Crystal; Space group; Theory; Remark; Highest Γ-point phonon frequency [cm^-1]
cubic magnesium lutetium oxide MgLu₃O; Pm3̄m, #221; HSE06; without LO-TO splitting; 349